formula  system  method  remark  result
reconstructed bare monoclinic HfO2(001) with O then replaced by 2 Br at 0.9 per nm²  recoil ejection of HfBr from the surface, HfBr kicked as a unit along the outward surface normal, shared ligands included, bound by 5 Hf-O and 2 Br-Hf bonds, Hf 1.92 Å below the topmost atom, 1.06 nm² supercell, T = 0 K  r²SCAN molecular dynamics  not checked against measurements; it probably comes clear as an ion, and the cost of making it neutral is counted; may be off, as the trajectory didn't conserve energy well; it passes close to another atom; a weaker kick sends it skimming sideways, and might free it in the end; the threshold for a recoil of one of its atoms alone could be quite different  threshold energy for recoil ejection of Hf in the form of HfBrO2 20.5 eV
siloxane-reconstructed bare α-quartz SiO2(0001) after addition of HCl at 3.5 nm⁻²  recoil ejection of OH from the surface, OH launched as a whole along the outward normal, its O having 1 bond to surface Si and lying 0.72 Å below the outermost atom, 1.44 nm² surface cell, T = 0 K  r²SCAN molecular dynamics  not checked against measurements; the threshold for a recoil of one of its atoms alone could be quite different  threshold recoil energy 6.80 eV; recoil threshold energy normalised by the frozen-atom removal energy 1.15